DFT results

Crystal; Space group; System; lab value; Theory; Remark; Result
MgCd4Se5; I-4; -; -; PET-OMat-S (machine-learned potential); -; heat of formation -0.7 eV atom⁻¹
rhombohedral Cd2Zn3Se5; R3m, no. 160; neutral vacant Se site (VSe) (site 2 of 5), 40-atom simulation cell; -; PBEsol; -; "theoretical largest gap near EF 0.965 eV; theoretical HOMO-LUMO gap 0.965 eV"
hexagonal KCuSe; P63/mmc, no. 194; (11-20) slab, 6.2 Å thin film; -; PBEsol; -; conduction band minimum below the vacuum level 2.5 eV
monoclinic KOsOBr4; C2/m, no. 12; sheet, thickness of 2 layers; -; r²SCAN+D3(BJ); doubtful; cleaving energy 0.3 J m⁻²
Hf2ZrIn3; -; (010) film, thickness ≈ 13 Å, indexed as {110} in the underlying tetragonal cell; -; HSEsol+SOC; -; WF 4.1 eV
PtCoGa; P-1; -; -; PBEsol; -; net spin moment 0.4 μ_B/atom
rhombohedral LaGaO3; R-3c; Nd substituting for La, 1 in 6; undoped LaGaO3 (orthorhombic perovskite, Pnma): band gap 4.4 eV; r²SCAN; doubtful; theoretical largest gap near EF 2.236 eV
orthorhombic Ca2HfThBr12; Pmm2, no. 25; neutral vacant Br site (VBr) (site 3 of 8), 32-atom simulation cell; -; rVV10; -; "mean outward NN displacement Δr around the defect 0.168 Å; maximum atomic displacement in the host lattice 0.219 Å"
CoNi4; I4/m; (110) surface, 7.8 Å film; -; HISS; doubtful: the cells may be in different spin or electronic states, so their differences needn't come from the stated change; "D(E) averaged from about 0.2 eV below to about 0.2 eV above EF 0.200 states/eV per atom; spin polarization around the Fermi energy 25.29 %; highest spin magnetic moment among all atomic sites 2.291 μB"
SrIn2SnO6; -; (11-20) film, around 11 Å in thickness, indices relative to the ordered structure's axes; -; HSEsol; -; ionization energy 7.5 eV
monoclinic Mo3Al8; C2/m, no. 12; Si atom occupying an Al lattice site (SiAl) (site 2 of 4), 1/24 substitution; -; HSE06; -; D(E) averaged from about 0.4 eV below to about 0.4 eV above EF 0.129 states/eV per atom
UOSe; P4/nmm; (100) surface, 7.6 Å film; -; PBEsol+SOC; doubtful; D(E) averaged from about 0.2 eV below to about 0.2 eV above EF 1.595 states/eV per atom
tetragonal FeCoHfSi2; I-4m2, no. 119; (100) slab, 3.8 Å thin film; -; r²SCAN; -; net spin moment 0.6 μ_B/atom
trigonal Sr3Mn2FeO9; P3m1, no. 156; Rb atom occupying a Sr lattice site (RbSr) (site 2 of 3), 1/9 substitution; -; LDA; -; "D(E) averaged from about 0.4 eV below to about 0.4 eV above EF 0.402 states/eV per atom; spin polarization around the Fermi energy 19.78 %; total spin moment per cell 11.09 μB; highest spin magnetic moment among all atomic sites 2.571 μB"
tetragonal Pd2AgSn; P4/mmm, no. 123; neutral Pd interstitial (Pd_i), 32-atom simulation cell; -; r²SCAN; -; D(E) averaged from about 0.4 eV below to about 0.4 eV above EF 0.443 states/eV per atom
hexagonal Mg3La3PdIn2; P-62m, no. 189; -; -; MACE-MPA-0 (machine-learned potential); -; lowest q = 0 optical phonon frequency ν_opt (minus sign if imaginary) 66.12 1/cm
Ta5Nb4Pt; P4/mmm; (101) surface, 9.6 Å film; -; r²SCAN+SOC; doubtful: it includes the strain energy of another functional's geometry; surface energy σ 2.7 J m⁻²
monoclinic VSnSe4; C2/m, no. 12; -; -; r²SCAN; doubtful: it includes the strain energy of another functional's geometry; heat of formation -0.6 eV atom⁻¹
Y2CuTe; -; (010) film, ca. 11 Å thick, in the ordered crystal's own setting, outermost Te sites occupied by S; -; HSE06; -; theoretical band gap 0.0 eV
rhombohedral Pt3Cu; R-3m, no. 166; (11-20) slab, 6.8 Å thin film; -; AM05; -; D(E) averaged from about 0.2 eV below to about 0.2 eV above EF 1.335 states/eV per atom
SiGeS2; C2; -; -; r²SCAN+D3(BJ); -; atomic volume 25 Å³ per atom
trigonal P; P-3m1, no. 164; sheet, 1-layer-thick film; -; LDA; -; conduction band minimum below the vacuum level 4.5 eV
orthorhombic Sr4O2TeSe; Amm2, no. 38; -; -; r²SCAN+D4; -; direction-averaged hole mass mh (harmonic mean) 0.491 mₑ
tetragonal Pt2NiCu3; I41/amd, no. 141; (001) slab, 11.0 Å thin film; -; optPBE-vdW; -; theoretical band gap 0.0 eV